DFT results

Formula & Symmetry & System & Method & Remark & Magnetic moment per atom [μB per atom] \\
\hline
UAs2 (uranium arsenide) & Pnma, no. 62 & +3.6% biaxial strain in (100), no Poisson relaxation & PBEsol & - & 0.67 \\
intermetallic Hf3FeRh2 & P4/mmm, no. 123 & - & PBEsol+SOC & doubtful & 0.14 \\
intermetallic FeSnPb & Ima2, no. 46 & ↑↓↑↓ spin stacking of (001) planes & HISS & - & 0.00 \\
intermetallic Mn5Ga & Cmmm, no. 65 & +1% biaxial strain in (001), no Poisson relaxation & r²SCAN & doubtful & 0.40 \\
intermetallic TiCo7 & P-6m2, no. 187 & - & PBEsol & doubtful & 1.03 \\
intermetallic CaLaIrCo & Amm2, no. 38 & - & r²SCAN & - & 0.27 \\
VPd5Te (vanadium palladium telluride) & P4/mmm, no. 123 & +1.5% uniaxial strain parallel to [001] & HSE06 & - & 0.00 \\
intermetallic Mg4Rh2CoAu & R-3m, no. 166 & - & LDA & - & 0.07 \\
CuNi2IO6 & R3 & - & BEEF-vdW & - & 0.41 \\
infinite-layer YNiO2 & - & - & r²SCAN & doubtful & 0.23 \\
intermetallic Ti2PtAl3 & P63/mmc, no. 194 & +3% biaxial strain in (0001), no Poisson relaxation & PBEsol & doubtful & 0.20 \\
Mg2LaSmCu4 & P-6m2 & -1% uniaxial strain along [0001] & HSE06 & - & 0.77 \\
TlCdCrI6 (thallium cadmium chromium iodide) & P312, no. 149 & - & vdW-DF2 & - & 0.33 \\
intermetallic Hf2CrIr & P4/mmm, no. 123 & - & PBEsol & - & 0.20 \\
intermetallic Co2Ni3Pt5Cu6 & P1, no. 1 & P1 site ordering, fraction of unlike pairs = 62% & r²SCAN & - & 0.46 \\
Mn6FeAlO2 (manganese iron aluminum oxide) & Fm-3m, no. 225 & - & r²SCAN & - & 2.27 \\